First-principles data

MoO8Pb2W (I-4, no. 82), (112)-oriented surface by r2SCAN+rVV10 => surface energy per unit area 0.52 J m-2
wollastonite (CaO3Si) (P-1, no. 2), (001)-oriented surface by r2SCAN meta-GGA => surface energy per unit area 0.78 J m-2
Co2ZnSb (P-3m1), (0001) surface by r2SCAN meta-GGA => surface energy per unit area 0.09 J m-2
O2W5Y2 (I4/mmm, no. 139), (109)-oriented surface by r2SCAN+rVV10 => surface energy per unit area 2.78 J m-2